## Li11Mg (P-6m2), Cd substituting for Li (site 4 of 6), 1 in 44
PBE results
mean density of states in a window of roughly ±0.4 eV centred on EF: 0.439 states/eV per atom

## B2 SiCo, lithium incorporated on the cobalt sublattice, site fraction 1/16
PBE results
remark: doubtful
mean density of states in a window of roughly ±0.4 eV centred on EF: 0.622 states/eV per atom
DOS spin polarization near EF: -33.01 %
net spin magnetic moment per cell: 7.826 μB

## TiMoCo (Ima2)
PBE results
mean density of states in a window of roughly ±0.4 eV centred on EF: 1.074 states/eV per atom

## β-LiAl
LDA results
mean density of states in a window of roughly ±0.4 eV centred on EF: 0.167 states/eV per atom